Calculated properties

otherwise H-covered 4H-SiC(0001), reaction GeH4(g) → GeH3* + H* (dissociative adsorption) at two neighbouring top atoms (bare Si and bare Si), 0.98 nm² cell by HSE06-D3(BJ)//r2SCAN+rVV10 (remark: not checked against measurements; its electronic state is in doubt) => energy of reaction from isolated reactants to product, at the best site identified -3.53 eV
otherwise H-covered Si(001)-2×1, with its top layer of Ge, reaction Ga(C2H5)2* → GaH(C2H5)* + C2H4(g) (β-hydride elimination; the group's β H atom goes to the Ga atom that bore the alkyl) at the two atoms of one dimer (Ge-Ga(C2H5)2 and Ge-H), periodic cell with a 2.36 nm² cross section by HSE06-D3(BJ)//r2SCAN+rVV10 with a ωB97M-V cluster correction (remark: not checked against measurements) => energy of the separated products relative to the initial state 1.40 eV, reaction energy excluding product desorption 0.85 eV, ΔE for desorption of the volatile product 0.55 eV
bare (0001)-oriented α-Al2O3 substrate, reaction AlMe2* → AlMe* + Me* (further dissociation; following AlMe3 → AlMe2* + Me*; the grafted Al is bonded to three O of the surface), 1.37 nm² slab cell by rev-vdW-DF2//r2SCAN+rVV10 (remark: not checked against measurements; other bonds change too) => reaction energy (negative = exothermic) -0.41 eV
bare A face of InP(111) reconstructed with 2×2 periodicity, reaction GaCl3(g) → GaCl2* + Cl* (dissociative adsorption; GaCl2 goes to the P atom and Cl to the In atom) at two bonded surface atoms (bare In and bare P), 1.80 nm² slab cell by rev-vdW-DF2//r2SCAN+rVV10 (remark: not checked against measurements; other bonds change too) => product energy referenced to the separated reactants -2.45 eV
reaction Co(EtCp)2* → Co(EtCp)* + (EtCp)* on Co(0001) by RPBE//rev-vdW-DF2 (remark: this method puts whole depositions too far uphill) => ΔE of reaction with adsorbates at infinite separation -0.89 eV
dissociation of adsorbed HCl into adsorbed Cl and H on Si-terminated Mo3Si(110) precovered with 8.9 Cl per nm², simulation cell of 1.35 nm² in the surface plane by rev-vdW-DF2 (remark: not checked against measurements; the layer rearranges into a higher form than its reference, and a lower one may exist) => ΔE of reaction with adsorbates at infinite separation 0.10 eV
the reaction cyclo[CH2CH2CH2CHCH]* → cyclo[CH2CH2CHCHCH]* + H* on Ni/Si-terminated NiSi(010) (axes b < a < c) by r2SCAN+rVV10//rev-vdW-DF2 (remark: not checked against measurements) => ΔE of reaction with adsorbates at infinite separation 0.19 eV
hydroxylated wurtzite ZnO(10-10), with 3.0 terminal OH, 3.0 bridging OH and 3.0 H2O per nm², etch step *Zn + *OH + HBr(g) → *Zn-Br + H2O(g) (HBr turning OH into H2O), periodic slab with a lateral area of 1.34 nm² by RPBE//r2SCAN+rVV10 (remark: not checked against measurements) => reaction energy ΔEr (free reactants → free products) -0.91 eV, relative energy of the adsorbed product state (separated reactants = 0) -0.96 eV, energy required to desorb the volatile reaction product 0.05 eV
(0001) LaF3, ligand transfer F* + AlCl2(CH3) → Cl* + AlFCl(CH3), which hands Cl to a top La atom (originally bonded to 9 F), lateral cell area of 1.33 nm² by rev-vdW-DF2//r2SCAN+rVV10 (remark: not checked against measurements; other bonds change too) => reaction energy ΔE = E(separated products) − E(separated reactants) -0.31 eV, reaction energy with products still adsorbed, relative to the separated reactants -2.41 eV, desorption energy of the gaseous reaction product 2.10 eV
Hf(NH2)I4* → Hf(NH2)I3* + I* on Hf/N-terminated HfN(100) by r2SCAN+rVV10//rev-vdW-DF2 (remark: this method puts whole depositions too far uphill) => ΔE of reaction with adsorbates at infinite separation -1.03 eV
reaction Cu(acac)* + H* → Cu* + Hacac* on Al/Cu-terminated η2-CuAl(001) (axes b < c < a), Hacac: acetylacetone (enol), acac: acetylacetonate by RPBE//rev-vdW-DF2 (remark: this method puts whole depositions too far uphill) => ΔE of reaction with adsorbates at infinite separation 0.16 eV
the reaction Ru(Me-amd)2* + O* → Ru(CH3NC(CH3)NCH2)(Me-amd)* + OH* on Ru(10-15), Me-amd: N,N'-dimethylacetamidinate by RPBE//rev-vdW-DF2 (remark: this method puts whole depositions too far uphill) => ΔE of reaction with adsorbates at infinite separation 0.12 eV
F-covered RuAl(110) (9.0 F/nm² on the terrace), etch step *RuF4 + *F → RuF5(g) (the Ru is an adatom, and takes F from the terrace), lateral cell area of 1.00 nm² by RPBE//r2SCAN+rVV10 (remark: not checked against measurements; its electronic state is in doubt; other bonds change too; r2SCAN+rVV10's magnetism here may be an artefact; the initial surface has a lower form; the open-shell product is less sure) => ΔE to the separated products 1.80 eV
the reaction CpH* → (Cp)* + H* on Ni-terminated δ-Ni2Si(100) (axes b < a < c) precovered with 15.3 Si per nm², 1.05 nm² cell by r2SCAN+rVV10//rev-vdW-DF2 (remark: not checked against measurements; the surface itself rearranges) => ΔE of reaction with adsorbates at infinite separation 0.42 eV
Cu(111) surface reaction Cp + O → cyclo[CCHCHCHCH] + OH (all species adsorbed) by rev-vdW-DF2 (remark: not checked against measurements) => ΔE of reaction with adsorbates at infinite separation 0.60 eV
organosilicate glass (SiCOH) with one methyl group to each Si (modelled as Si22C22O33H66), reaction Si-O + H2S → Si-SH + H-O of one molecule with one Si-O bond, at one 1.62 Å bond picked as typical, with the attacked Si bonded to 3 O and 1 C, and the leaving O to 2 Si at an angle of 148° to the bond by PBE0-D3(BJ) on r2SCAN+rVV10 geometries (remark: the same calculation in r2SCAN+rVV10 missed its lab check on reaction energies; the glass is a bond-switching model) => E(product) − E(empty glass) − E(free molecule) 0.77 eV